DFT results

crystal; symmetry; system; theory; remark; result
tetragonal intermetallic TiW7; P4/mmm, no. 123; Hf at the Ti position, substitution level 1/4; r²SCAN+SOC; -; DOS within ~0.4 eV of E_F 0.401 states/eV per atom
Pd2Se3; Pbcn; -; PBEsol; -; DOS within ~0.4 eV of E_F 0.498 states/eV per atom
cubic ytterbium dialuminide; Fd-3m, no. 227; neutral interstitial O, 24-site supercell; HISS; -; DOS within ~0.4 eV of E_F 0.386 states/eV per atom
trigonal intermetallic Ag2Cu; P-3m1, no. 164; neutral Ag on the Cu site (12-fold site), 36-site supercell; PBEsol; -; DOS within ~0.4 eV of E_F 0.277 states/eV per atom
tetragonal AuGeAs2; I-42d, no. 122; -; TM; -; DOS within ~0.4 eV of E_F 0.421 states/eV per atom
tetragonal Ba2AuSb (barium gold antimonide); P4/mmm, no. 123; neutral missing Au atom, 32-site supercell; vdW-DF2; -; DOS within ~0.4 eV of E_F 0.401 states/eV per atom
tetragonal Ag2CuSnSe4 (silver copper tin selenide); I-4, no. 82; neutral Cu on the Sn site, 32-site supercell; GAM; -; DOS within ~0.4 eV of E_F 0.628 states/eV per atom
tetragonal intermetallic La2Ag3Zn4In; P-4m2, no. 115; -; PBEsol+D3(BJ); -; DOS within ~0.4 eV of E_F 0.697 states/eV per atom
cubic intermetallic Ba3SrAu4; Im-3m, no. 229; neutral Sr interstitial, 32-site supercell; PBEsol; -; DOS within ~0.4 eV of E_F 0.685 states/eV per atom
orthorhombic MnRhSi (manganese rhodium silicide); Pnma, no. 62; -; HSE06; -; "DOS within ~0.4 eV of E_F 0.190 states/eV per atom; spin polarization near the Fermi level -5.94 %; maximum spin magnetic moment on a single atom 3.981 μB"
monoclinic Sc4SiAsS2; P2/m, no. 10; neutral missing As atom, 32-site supercell; PBEsol; -; DOS within ~0.4 eV of E_F 0.356 states/eV per atom
YScPt4Al2; P-6m2; neutral Al vacancy, 32-atom cell; r²SCAN+SOC; -; DOS within ~0.4 eV of E_F 0.464 states/eV per atom
orthorhombic intermetallic ScNiZn4; Pmma, no. 51; -; LDA; -; DOS within ~0.4 eV of E_F 0.504 states/eV per atom
Zr4SnSe10; -; Sc substituting for Zr (site 1 of 2) in a sheet, 12.5% Sc; PBEsol; -; DOS within ~0.4 eV of E_F 0.169 states/eV per atom
D022 tantalum trialuminide; I4/mmm, no. 139; Hg at the Al position (site 1 of 2), substitution level 1/27; PBEsol; -; DOS within ~0.4 eV of E_F 0.211 states/eV per atom
orthorhombic Ba5Ga2Sb (barium gallium antimonide); Fmmm, no. 69; neutral missing Sb atom, 32-site supercell; HSE06; -; DOS within ~0.4 eV of E_F 0.785 states/eV per atom
tetragonal intermetallic SrInBi2; P4/mmm, no. 123; neutral missing Bi atom, 32-site supercell; r²SCAN+SOC; -; DOS within ~0.4 eV of E_F 0.432 states/eV per atom
rhombohedral intermetallic Pt4Cu3; R3, no. 146; neutral missing Pt atom (site 2 of 2), 28-site supercell; r²SCAN+D3(BJ); -; DOS within ~0.4 eV of E_F 0.759 states/eV per atom
rhombohedral bismuth; -; substitutional Sb, substitution level 1/32; PBEsol; doubtful; DOS within ~0.4 eV of E_F 0.248 states/eV per atom
Ag2SnSbTe4; P2/m; neutral Ag-on-Sb antisite, 32-atom cell; r²SCAN; -; DOS within ~0.4 eV of E_F 0.355 states/eV per atom
tetragonal intermetallic MnFeCoPt; P4mm, no. 99; Ni at the Mn position (next to 1 Co, 8 Fe and 5 Mn), x_Ni = 16.7%; optB88-vdW; -; "DOS within ~0.4 eV of E_F 1.269 states/eV per atom; spin polarization near the Fermi level -8.92 %; total magnetic moment per cell 39.5 μB; maximum spin magnetic moment on a single atom 2.941 μB"
triclinic Nb5TiC2N4; P1, no. 1; B at the C position (next to 6 Nb), substitution level 1/8; PBEsol; -; DOS within ~0.4 eV of E_F 0.423 states/eV per atom
Hf2Co2Pt2ZnAl; P-4m2; neutral Co vacancy, 32-atom cell; PBEsol; -; "DOS within ~0.4 eV of E_F 0.554 states/eV per atom; spin polarization near the Fermi level -7.60 %; total magnetic moment per cell 7.571 μB; maximum spin magnetic moment on a single atom 1.154 μB"
monoclinic intermetallic TaW5; C2/m, no. 12; neutral W on the Ta site, 36-site supercell; r²SCAN; -; DOS within ~0.4 eV of E_F 0.384 states/eV per atom